Calculated properties

rev-vdW-DF2 run on adsorbed BBB on the Ni-terminated (100) surface of δ-Ni2Si (axis convention b < a < c) finished: shortest B-Ni distance (adsorbate B, surface Ni) = 2.07 Å, shortest B-Si distance (adsorbate B, surface Si) = 2.11 Å, d_B–B of the adsorbed species = 1.61 Å
rev-vdW-DF2 run on atomic B adsorbed on Al/Ni-terminated NiAl(110) finished: shortest B-Ni distance (adsorbate B, surface Ni) = 1.87 Å, shortest B-Al distance (adsorbate B, surface Al) = 2.15 Å